First-principles data

Mn2Pd6Cu [P42/mnm] was studied in r2SCAN+rVV10, where its maximum magnetic moment on an individual atom equals 4.11 μ_B, its magnetisation μ0M equals 0.00 T, its abs((N_↑ − N_↓)/(N_↑ + N_↓)) at EF equals 0.00 % and its energetic preference for ferromagnetism over the lowest-lying alternative ordering equals -69 meV per magnetic atom.
Within r²SCAN, CaLaMnNbO6 [Pc] is found to have a maximum magnetic moment on an individual atom of 4.11 μ_B, a magnetisation μ0M of 0.00 T and an energetic preference for ferromagnetism over the lowest-lying alternative ordering of -12 meV per magnetic atom.
Fe2Pd [Fd-3m] was studied in r²SCAN, where its maximum magnetic moment on an individual atom equals 2.91 μ_B, its magnetisation μ0M equals 1.77 T, its abs((N_↑ − N_↓)/(N_↑ + N_↓)) at EF equals 53 % and its energetic preference for ferromagnetism over the lowest-lying alternative ordering equals 184 meV per magnetic atom.
ScTiSb [I4/mmm] was studied in r2SCAN+rVV10, where its maximum magnetic moment on an individual atom equals 0.77 μ_B, its magnetisation μ0M equals 0.00 T, its abs((N_↑ − N_↓)/(N_↑ + N_↓)) at EF equals 0.00 % and its energetic preference for ferromagnetism over the lowest-lying alternative ordering equals -17 meV per magnetic atom.